First-principles data

Task: estimate the rev-vdW-DF2//r²SCAN+rVV10 result for the reaction (O)2AlCl* + H2O → (O)2Al(OH)* + HCl (co-reactant's ligand exchange; following O-H* + AlCl3 → O-AlCl2* + HCl and then O-H* + O-AlCl2* → (O)2AlCl* + HCl; the grafted Al is bonded to two O and one OH of the surface) on OH-covered a-SiO2 with 4.1 OH sites per nm² (cell area 1.45 nm²) (remark: r2SCAN+rVV10 missed its lab check on barriers; a lower path may exist; no saddle was found; one patch of a glass that a learned potential made).
Answer: activation energy from the adsorbed state 1.74 eV and overall barrier height including desorption, max(Ej − Ei) over all states i and later states j 1.74 eV

Task: estimate the r²SCAN+rVV10 result for the reaction Si-H* + Al2Me6 → Si-Al2Me5* + CH4 (ligand exchange on a hydrogen-ended surface) on hydrogen-passivated Si(100)-2×1 surface with one H bonded to each dimer Si atom (cell area 1.18 nm²) (remark: not checked against measurements).
Answer: activation energy from the adsorbed state 1.61 eV, ETS relative to the separated reactants 1.12 eV, activation barrier for the reverse reaction, starting from the adsorbed products 2.11 eV and overall barrier height including desorption, max(Ej − Ei) over all states i and later states j 1.61 eV

Q: What does HSE06-D3(BJ)//r²SCAN+rVV10 give for the etch step (*Ge)(*GeH)GeF2 → the surface without it + GeF2(g) (GeF2 leaving; once the site has reacted with 1 HF) on Ge(110), with one H on each top Ge atom (1.36 nm² cell) (remark: r2SCAN+rVV10 missed its lab check on barriers)?
A: The reaction barrier height is 1.66 eV and the Ea,rev (from adsorbed products) is 0.81 eV.